Computed values

AgFr2NaS2 (C2/m) was studied in hybrid DFT (HSE06), where its m_e* equals 0.36 m0. Within DFT (r2SCAN), CaPdSeO6 (P312) is found to have a m_e* of 2.98 m0.